Simulation summary

crystal; symmetry; case; theory; remark; substitution energy E_sub [eV]
CsAgF3; I4/mcm; Rb substituting for Cs, 1 in 6; BLYP; doubtful: it includes the strain energy of another functional's geometry; 0.11
AlYO3; Imma; La_Y center, 1 out of 8; DFT (PBE); doubtful: it includes the strain energy of another functional's geometry; 0.46